Compound & Symmetry & Method & Remark & Mixing energy relative to AlP and AlAs in the R$\bar{3}$m structure [meV atom⁻¹] \\
\hline
ordered AlAs$_{0.25}$P$_{0.75}$ & Pm & HSE06 & doubtful: it includes the strain energy of another functional's geometry & 10.36 \\